Simulation summary

| Compound | Symmetry | Case | Theory | Result |
|---|---|---|---|---|
| AgK5O2Se | P4/mmm | uniaxially strained by -2% along [001] | PBEsol+D3 | effective mass of electrons 0.47 m₀ |
| BeCdMg4S6 | P2/m | - | HSE | mean distance between the beryllium site and the 6 closest atoms 2.498 Å |